Simulation summary

We ran r2SCAN+rVV10 on the point defect Ta$_{W}$ (q = 0) (next to 1 Mo and 7 Ta) in Ta-W-Mo compound Ta$_{5}$W$_{6}$Mo (Immm, No. 71) (vs. pure elements, 24 atoms/cell) and found that its E$_{form}$ is 0.22 eV.
We ran SCAN+rVV10 on the point defect V$_{Ti}$ (q = 0) in titanium tin nitride Ti$_{2}$SnN (P6$_{3}$/mmc, No. 194) (vs. pure elements, 32 atoms/cell) (remark: doubtful: it includes the strain energy of another functional's geometry) and found that its E$_{form}$ is 2.19 eV.